{"compound": "CrB-type AlZr", "space_group": "Cmcm", "system": "temperature: 1200", "method": "PET-MAD", "mean linear thermal expansion coefficient from 300 to 1200 K by molecular dynamics with a universal interatomic potential [ppm/°C]": 10.4, "difference between the highest and lowest axial thermal expansion coefficients over 300–1200 K from molecular dynamics with a universal machine-learning potential [ppm/°C]": 5.8}